[DFT (r2SCAN)] MgTiN2 in I-42d: clamped-ion permittivity ε_∞ computed with the r2SCAN functional = 6.08